PBE gives cubic LaFeO3 (Pm-3m) a net magnetic moment of 0.61 μB/atom. As measured, LaFeO3 (orthorhombic perovskite, Pnma) has a saturation moment per atom of 0.0088 μB (single crystal, in a saturating field, weak ferromagnetic moment of canted antiferromagnet).
PBEsol predicts that CoTiSr2O6 (P4/mmm) (ε = +4.5% along [001], all other strain components zero) (remark: doubtful: the k-mesh, or the interpolation on it, may be too coarse) has a net magnetic moment of 0.17 μB/atom.
PBEsol gives NiCo9Al2 (P-3m1) (at 2.5 GPa) a net magnetic moment of 1.09 μB/atom.
PBE gives ReK2Cl3Br3 (R3m) (sheared by +4.5% between the [0001] and [1-100] axes) a net magnetic moment of 0.33 μB/atom.
PBE gives Ni12Nb3Ti (Pmm2) a net magnetic moment of 0.00 μB/atom.
PBEsol gives AlGaGd2O6 (R3) a net magnetic moment of 1.40 μB/atom.
PBE+U gives Ru2EuCGe (Cmcm) a net magnetic moment of 1.38 μB/atom.
LDA (VWN) predicts that NiPdPtFe (Pmmm) has a net magnetic moment of 1.15 μB/atom.
PBE predicts that Fe6TiGe6 (P6/mmm) has a net magnetic moment of 0.86 μB/atom.
optB88-vdW gives L12 Co3W a net magnetic moment of 0.18 μB/atom.
r2SCAN gives CrCs3F7 (P4/mbm) a net magnetic moment of 0.18 μB/atom.
r2SCAN predicts that VRuLa2O6 (P4/mmm) (at 7.5 GPa) (remark: doubtful) has a net magnetic moment of 0.10 μB/atom.